Calculated properties

According to ωB97X-D3(BJ), the transition state of the gas-phase addition MoO2Br2 + HBr → MoO(OH)Br3 (singlet path) has a r_H–Br (breaking bond) of 1.73 angstrom, a H-Br Mayer bond order (breaking bond) of 0.46, a forming Mo–Br bond length of 2.94 angstrom, a Mayer bond order of the developing molybdenum–bromine bond of 0.51, a forming H–O bond length of 1.19 angstrom and a Mayer bond order of the developing hydrogen–oxygen bond of 0.46. At the HSE06 level, the (Hf_Al–H_i) defect complex in α-Al2O3 (R-3c) (charge -1, spin 1/2, about C1 symmetry, nucleus: O with 3 Al at 1.83 to 1.88 Å and 1 Hf at 2.07 Å, 2.07 Å from the atom with the most spin) shows a ¹⁷O Fermi contact term of 0.79 MHz, an electron–nuclear dipolar coupling constant T for ¹⁷O (A∥ = A_iso + 2T) of -5.89 MHz, an eQV_zz/h at the ¹⁷O nucleus of 2.43 MHz, an EFG asymmetry parameter η of 0.38, a ∫(ρ↑ − ρ↓) dV over the atom's Voronoi cell of 0.059 electrons and a l = 1 component of the spin population in the atom's PAW sphere of 0.014 electrons. According to detailed balance with unit sticking on optB88-vdW//rev-vdW-DF2, Al(CH3)I2 adsorbed on the Al/Cu-terminated (001) surface of η2-CuAl, indexed with b < c < a (remark: the same calculation in rev-vdW-DF2 missed its lab check on binding energies) has a log10(kd/s⁻¹) for desorption at 200 °C of -6.9, a log10(kd/s⁻¹) for desorption at 300 °C of -2.7 and a log10(kd/s⁻¹) for desorption at 400 °C of 0.3. At the r2SCAN molecular dynamics level, the recoil ejection of Cl from the surface of Si(110), with one H on each top Si atom, then modified (added HCl: 1.6 per nm²) (kick along the outward normal to the Cl atom, which has 1 Cl-Si bond to the surface and is outermost, 1.25 nm² cell at 0 K, one trajectory after a recoil of 4.276 eV, the departing fragment being the kicked atoms with any ligands that hung on them, less any that have broken away) shows a restoring force on the departing fragment at 10.64 fs of 1.94 eV/Å, a restoring force on the departing fragment at 23.34 fs of 2.45 eV/Å, a restoring force on the departing fragment at 38.74 fs of 2.58 eV/Å, a restoring force on the departing fragment at 69.54 fs of -0.24 eV/Å, a restoring force on the departing fragment at 98.14 fs of 1.51 eV/Å and a restoring force on the departing fragment at 159.74 fs of -1.83 eV/Å. At the r2SCAN+rVV10 level, a shorted capacitor of polar (Pca21) Hf0.5Zr0.5O2 (001) between RuAl(110) electrodes (8 cation planes thick, ordered alloy, CsCl-type RuAl strained to fit the film, abrupt single-domain model, polarization counted from cubic fluorite, with 1/2 O removed and 1/2 N added for each outermost cation at its top interface, polarized away from the top interface, at the interface that the polarization points away from) (remark: not checked against measurements) shows an areal density of O(film)–Al(electrode) contacts of 5.0 per nm², a d_min(O_film–Al_electrode) of 1.85 angstrom, an average O–Al contact length (O in the film, Al in the electrode) of 1.88 angstrom, an areal density of N(film)–Al(electrode) contacts of 3.8 per nm², a d_min(N_film–Al_electrode) of 1.88 angstrom and an average N–Al contact length (N in the film, Al in the electrode) of 1.89 angstrom. At the BEEF-vdW on rev-vdW-DF2 geometries level, an ordered monolayer of the phosphonic acid C10H6F17O3P (R-PO(OH)2 → RPO3H* + H*, R = 1H,1H,2H,2H-perfluorodecyl, H* on a surface anion) on bare hexagonal La2O3(0001) (3.74 molecules per nm², 2 per cell) (remark: this kind of calculation missed its lab check; such changes were mostly too negative; protons moved, so the layer isn't quite the equation's product; includes a rearrangement of the surface) shows a work function change upon coating (vacuum level shift, no band bending) of 1.99 eV. According to HSE06+D3(BJ), an O vacancy near the interface of amorphous SiO2 on one-layer MoS2 (layer: amorphous SiO2, distance from interface 1: 4.1 Å, bonded atoms: 2 Si) (remark: one site in one model; one charge is only metastable; this method missed its lab check; includes rebonding) has a mass-weighted distortion ΔQ (+1/0) of 13.7 amu^½ Å. According to transition-state theory on HSE06-D3(BJ)//r2SCAN+rVV10 with a CCSD(T) cluster correction, the etch step (*N)SiF3 + HF(g) + H2O(g) → *NH + H2O(g) + SiF4(g) (HF breaking the last Si-N back bond, with H2O as the proton's relay; once the site has reacted with 2 HF) on OH/NH-terminated β-Si3N4(0001) (6.0 OH/nm², 6.0 NH/nm²) (in-plane cell area of 1.50 nm²) (remark: r2SCAN+rVV10 missed its lab check on barriers; the adsorbed state has already changed a bond; the reference surface relaxed to a lower form; the surface is metastable, as it has a lower form) has a common logarithm of the rate coefficient in s⁻¹ for crossing the barrier from the adsorbed state at 25 °C of -14.2, a common logarithm of the rate coefficient in s⁻¹ for crossing the barrier from the adsorbed state at 250 °C of -3.2 and a common logarithm of the rate coefficient in s⁻¹ for crossing the barrier from the adsorbed state at 600 °C of 2.7. According to PBEsol on HSE06 geometries, Cu on Hf's site in HfSiO4 (I41/amd) (charge -1, spin 1, about C2v symmetry, nucleus: O with 1 Si at 1.63 Å, 1 Cu at 2.00 Å and 1 Hf at 2.14 Å, 2.0 Å from the atom with the most spin, mean of 2 alike) has a ¹⁷O Fermi contact term of -23.4 MHz, an electron–nuclear dipolar coupling constant T for ¹⁷O (A∥ = A_iso + 2T) of -18.7 MHz, an eQV_zz/h at the ¹⁷O nucleus of 4.99 MHz and a ∫(ρ↑ − ρ↓) dV over the atom's Voronoi cell of 0.222 electrons. According to HSE06-D3(BJ)//r2SCAN+rVV10, the reaction C2H5* + H* → C2H6(g) (recombinative desorption) at two bonded surface atoms (Al-C2H5 and N-H) on otherwise clean AlN(11-20) (simulation cell of area 1.07 nm²) (remark: r2SCAN+rVV10 missed its lab check on barriers) has an activation energy of 1.61 eV. At the PBEsol ΔSCF on r2SCAN+rVV10 geometries level, a C atom (in C2H5Zn; bonded to 2 H, C and Zn) of the adsorbed product of the step O-H* + ZnEt2 → O-ZnEt* + C2H6 on GaAs(110), with one OH on each top Ga and one H on each top As (coverage 0.74 per nm²) (remark: its lab check passed, but had no case like this; the surface is metastable, as it has a lower form; the product may have lower forms) shows an EB(C 1s) (adsorbate-free surface E_vac = 0, calibrated to one experimental line) of 288.42 eV. At the HSE06 on r2SCAN geometries level, a Zn atom (bonded to 3 O; to 4 O without the defect; 1.62 Å from the defect) at an O vacancy (charge 0; the missing O was bonded to 1 Ga and 2 Zn; nearest metals Ga at 1.5 Å, Zn at 1.6 Å, Zn at 1.7 Å, Zn at 3.5 Å and Zn at 3.6 Å) in amorphous Ga-Zn-O with Ga:Zn = 1:1 (remark: such values missed their lab check; a learned potential made the glass) shows a ⁶⁷Zn quadrupole coupling C_Q (eQV_zz/h) of 16.3 MHz.